DFT results

Compound & Symmetry & System & Functional & Result \\
\hline
BaCrS$_2$ & P4/nmm, no. 129 & (001) surface plane, 9.0 Å thick film & DFT-r2SCAN & DOS near E$_F$ (about ±0.2 eV) 0.124 states/eV per atom; spin polarization around the Fermi energy 99.96 %; maximum local spin moment 3.450 μ_B \\
Co$_5$Pt$_4$ & I4/mmm, no. 139 & - & DFT-PBEsol & DOS near E$_F$ (about ±0.2 eV) 1.076 states/eV per atom; spin polarization around the Fermi energy -51.63 %; isotropic shear modulus μ (Hill approximation) 112.9 GPa; Hill-averaged Young's modulus 294.0 GPa; single-crystal elastic constant C11 421.0 GPa; single-crystal elastic constant C12 133.9 GPa \\
FePt$_4$Zn & P4/mmm, no. 123 & - & DFT-r2SCAN & DOS near E$_F$ (about ±0.2 eV) 0.487 states/eV per atom; spin polarization around the Fermi energy -28.38 %; maximum local spin moment 3.277 μ_B \\
TaPtSe3Te & Cm & sheet, 1 layer & DFT (LDA) & DOS near E$_F$ (about ±0.2 eV) 0.614 states/eV per atom \\
RhPdZnGa & P4mm, no. 99 & (110) surface plane, 12.9 Å thick film & DFT (LDA) & DOS near E$_F$ (about ±0.2 eV) 0.305 states/eV per atom \\
Ti$_3$CuGa$_3$ & C2/m, no. 12 & (100) surface plane, 9.8 Å thick film & DFT-r2SCAN & DOS near E$_F$ (about ±0.2 eV) 0.893 states/eV per atom \\
MnRuNiGa & F$\bar{4}$3m, no. 216 & (110) surface plane, 8.3 Å thick film & mBEEF & DOS near E$_F$ (about ±0.2 eV) 0.640 states/eV per atom; spin polarization around the Fermi energy 21.72 %; maximum local spin moment 3.971 μ_B \\
Au$_3$AgSn$_2$ & Cmcm, no. 63 & (010) surface plane, 7.6 Å thick film & DFT-r2SCAN & DOS near E$_F$ (about ±0.2 eV) 0.389 states/eV per atom \\